- c-Si, Sb(Si)-Siᵢ associate, charge 0, spin 1/2, about Cs symmetry, nucleus: Si with 4 Si at 2.30 to 2.36 Å, 3.69 Å from the atom with the most spin, mean of 2 alike: r²SCAN on HSE06 geometries net spin on the atom (in its Voronoi cell) 0.020 electrons